Simulation summary

According to r2SCAN, orthorhombic Nb2TaGe6 (space group C222) (slab: large) has a r²SCAN adsorption energy difference ΔE_H* − ΔE_Cl* of 1.71 eV. According to r2SCAN, triclinic CuBiS (space group P1) (remark: +0.66 eV and +1.28 eV on other faces) has a r²SCAN adsorption energy difference ΔE_H* − ΔE_Cl* of 0.93 eV.